| Formula | Space group | System | Method | Remark | Result |
|---|---|---|---|---|---|
| LaLuO3 | P3m1 | +2.25% shear strain between [0001] and [1-100] | PBE | - | E_strained − E_unstrained 1.399 meV per atom; shear stress σs 1.335 GPa |
| Pb2HfNbO6 | P4/mmm | -1.2% biaxial strain in the (110) plane | PET-OMAD-S (machine-learned potential) | - | E_strained − E_unstrained 4.536 meV per atom; avg. in-plane stress (+ = tension) -4.585 GPa |
| ScAlO₃ | R32 | +1% strain applied along the [0001] axis | rigid-ion Morse (force field) | - | E_strained − E_unstrained 0.918 meV per atom; axial stress under uniaxial loading (tensile positive) 2.918 GPa |
| MgZn₃O₄ | P3m1 | +2% strain along the [0001] axis, no transverse cell relaxation | rigid-ion Morse (force field) | - | E_strained − E_unstrained 2.429 meV per atom; axial stress under uniaxial loading (tensile positive) 3.337 GPa |
| rocksalt BaSe | - | +0.8% biaxial strain parallel to (001) | MACE-MPA-0 (machine-learned potential) | - | E_strained − E_unstrained 1.371 meV per atom; avg. in-plane stress (+ = tension) 0.725 GPa |
| Mo₂SSeTe₂ | P3m1 | +1% biaxial strain parallel to (0001) | rev-vdW-DF2 | - | E_strained − E_unstrained 2.659 meV per atom; avg. in-plane stress (+ = tension) 1.908 GPa |
| Ge₁₅Si | Pm | -4.5% strain along the [010] axis, no transverse cell relaxation | Tersoff (force field) | - | E_strained − E_unstrained 23.18 meV per atom; axial stress under uniaxial loading (tensile positive) -7.464 GPa |
| Mg14AgSb | P-6m2 | -2% uniaxial strain along [0001] | SevenNet-l3i5 (machine-learned potential) | - | E_strained − E_unstrained 0.786 meV per atom; axial stress under uniaxial loading (tensile positive) -0.542 GPa |
| Hf₅CN₄ | R3̄m | -3.6% biaxial strain parallel to (0001) | PET-OMAD-S (machine-learned potential) | - | E_strained − E_unstrained 43.93 meV per atom; avg. in-plane stress (+ = tension) -17.03 GPa |
| InAlN₂ | P3m1 | +1% biaxial strain parallel to (0001) | PBE+D3(BJ) | - | E_strained − E_unstrained 2.473 meV per atom; avg. in-plane stress (+ = tension) 3.002 GPa |
| In2V2O3S3 | C2 | +0.8% biaxial strain in the (001) plane | CHGNet 0.3.0 (machine-learned potential) | - | E_strained − E_unstrained 0.485 meV per atom; avg. in-plane stress (+ = tension) 0.574 GPa |
| Ti₃Co₂Ni₂Si₅ | Pmm2 | +2% biaxial strain parallel to (001) | MACE-MPA-0 (machine-learned potential) | - | E_strained − E_unstrained 6.315 meV per atom; avg. in-plane stress (+ = tension) 3.650 GPa |
| RuPtGeSi | P2₁ | (010) plane strained biaxially by -2.25%, remaining dimensions unchanged | PBE | - | E_strained − E_unstrained 21.48 meV per atom; avg. in-plane stress (+ = tension) -11.13 GPa |
| 4H diamond (C) | - | +1.6% strain along the [0001] axis, no transverse cell relaxation | SCC-DFTB (tight binding) | - | E_strained − E_unstrained 6.145 meV per atom; axial stress under uniaxial loading (tensile positive) 21.20 GPa |
| HfZrCl8 | P-1 | -3.6% biaxial strain in the (100) plane, other dimensions held | PET-MAD-S 1.6+D3(BJ) (machine-learned potential) | - | E_strained − E_unstrained 8.379 meV per atom; avg. in-plane stress (+ = tension) -1.563 GPa |
| Cd4HgSe5 | I-4m2 | +3% biaxial strain in the (100) plane | Stillinger-Weber (force field) | - | E_strained − E_unstrained 15.65 meV per atom; avg. in-plane stress (+ = tension) 2.930 GPa |
| KCoO₂ | Cmme | (001) plane strained biaxially by +3%, remaining dimensions unchanged | PET-OMat-S+D3(BJ) (machine-learned potential) | - | E_strained − E_unstrained 16.31 meV per atom; avg. in-plane stress (+ = tension) 5.713 GPa |
| 10H-SiC | P3m1 | +3.6% strain applied along the [11̄00] axis | r2SCAN | doubtful | E_strained − E_unstrained 19.98 meV per atom |
| Cd4Hg4S7Se | Pm | +1% biaxial strain in the (001) plane | SevenNet-0 (machine-learned potential) | - | E_strained − E_unstrained 1.056 meV per atom; avg. in-plane stress (+ = tension) 0.627 GPa |
| SiC₃ | P4̄m2 | +1.5% biaxial strain parallel to (001) | Tersoff (force field) | - | E_strained − E_unstrained 51.87 meV per atom; avg. in-plane stress (+ = tension) 43.06 GPa |
| Ag₂Ni₃Sn₂ | C2/m | -1.2% biaxial strain parallel to (001) | MACE-MPA-0 (machine-learned potential) | - | E_strained − E_unstrained 1.149 meV per atom; avg. in-plane stress (+ = tension) -0.823 GPa |
| InGa₄As₅ | Imm2 | (001) plane strained biaxially by +2%, remaining dimensions unchanged | PET-OMat-S+D3(BJ) (machine-learned potential) | - | E_strained − E_unstrained 7.959 meV per atom; avg. in-plane stress (+ = tension) 2.557 GPa |
| Cs₂SnI₆ double perovskite | - | (001) plane strained biaxially by -3%, remaining dimensions unchanged | r2SCAN | - | E_strained − E_unstrained 7.155 meV per atom; avg. in-plane stress (+ = tension) -0.884 GPa |
| CrN | I4/mmm | +1% biaxial strain in the (001) plane, other dimensions held | SevenNet-l3i5 (machine-learned potential) | - | E_strained − E_unstrained 2.020 meV per atom; avg. in-plane stress (+ = tension) 3.583 GPa |
| cuprite Cu₂O | - | -1.5% strain applied along the [111] axis | PET-OMat-S (machine-learned potential) | - | E_strained − E_unstrained 0.130 meV per atom; axial stress under uniaxial loading (tensile positive) -0.121 GPa |
| Hf₄ZrN₅ | I4/m | +1.6% biaxial strain parallel to (001) | r2SCAN | doubtful | E_strained − E_unstrained 11.51 meV per atom |
| Sb₂S₃ | - | two-dimensional crystal, +1.6% uniaxial strain along the shortest lattice vector | PBE+D4 | - | E_strained − E_unstrained 1.556 meV per atom; uniaxial membrane stress (negative in compression) 1.173 N/m |
| In₄PAs₂Sb | Cm | (001) plane strained biaxially by -2.25%, remaining dimensions unchanged | revPBE+D3(BJ) | - | E_strained − E_unstrained 11.90 meV per atom; avg. in-plane stress (+ = tension) -3.103 GPa |
| In2GaSb3 | Imm2 | +2.4% uniaxial strain along [100] | PBEsol | doubtful | E_strained − E_unstrained 3.124 meV per atom |
| GeSi₉ | I4̄m2 | +1.6% strain along the [100] axis, no transverse cell relaxation | SevenNet-l3i5 (machine-learned potential) | - | E_strained − E_unstrained 2.552 meV per atom; axial stress under uniaxial loading (tensile positive) 2.440 GPa |
| HgZnS₂ | Cm | (010) plane strained biaxially by +1.5%, remaining dimensions unchanged | r2SCAN | - | E_strained − E_unstrained 4.540 meV per atom; avg. in-plane stress (+ = tension) 2.190 GPa |
| Sr7CaTi8O24 | Pm-3m | +1% biaxial strain in the (111) plane, other dimensions held | PET-OMat-S (machine-learned potential) | - | E_strained − E_unstrained 2.831 meV per atom; avg. in-plane stress (+ = tension) 3.594 GPa |